First-principles data

[rev-vdW-DF2] AlClI3 adsorbed on Al/Ir-terminated IrAl(110) (remark: a bond is so stretched that an adsorbate may be little more than its pieces; some starts fell apart, so it may be short-lived): d_min(Al–Ir), adsorbate Al to surface Ir = 2.55 angstrom, minimum Al(ads)-Al(surf) bond distance = 2.89 angstrom, d_min(I–Ir), adsorbate I to surface Ir = 2.74 angstrom, d_min(I–Al), adsorbate I to surface Al = 2.93 angstrom, Al–Cl bond length in the adsorbate = 2.15 angstrom, Al–I bond length in the adsorbate = 2.57 angstrom
[rev-vdW-DF2] AlH3F adsorbed on the Ir(111) surface (remark: a bond is so stretched that an adsorbate may be little more than its pieces): d_min(Al–Ir), adsorbate Al to surface Ir = 2.47 angstrom, d_min(H–Ir), adsorbate H to surface Ir = 1.63 angstrom, Al–F bond length in the adsorbate = 1.65 angstrom